Q: What does DFT-PBEsol give for Hf6CNO (space group P312) (-1.5% uniaxial strain along [1-100])?
A: The average DOS within approximately ±0.2 eV of the Fermi level is 0.657 states/eV per atom, the energy difference ΔE with respect to the unstrained lattice is 3.058 meV per atom and the applied uniaxial stress (σ > 0 for tension) is -4.144 GPa.

Q: What does vdW-DF2 give for AuPdSi2Sr (space group I-4m2, No. 119) (uniaxial strain ∥ [110]: -1.2%)?
A: The average DOS within approximately ±0.2 eV of the Fermi level is 0.469 states/eV per atom, the energy difference ΔE with respect to the unstrained lattice is 0.450 meV per atom and the applied uniaxial stress (σ > 0 for tension) is -0.571 GPa.

Q: What does WC give for CdPd2Pt (space group P4/mmm, No. 123) (in the unit cell of PtPd2In)?
A: The average DOS within approximately ±0.2 eV of the Fermi level is 0.916 states/eV per atom and the Fermi velocity averaged over the Fermi surface is 3.452 10⁵ m/s.

Task: estimate the DFT-r2SCAN result for NTiV (space group P4/mmm, No. 123).
Answer: average DOS within approximately ±0.2 eV of the Fermi level 0.729 states/eV per atom, Fermi velocity averaged over the Fermi surface 2.964 10⁵ m/s, Drude ħω_p (rms average over x, y and z) 4.656 eV, ab-plane unscreened plasma frequency 4.635 eV, free-carrier plasma energy in the c direction 4.698 eV and (ρλ)_avg over directions 9.024 10⁻¹⁶ Ω m²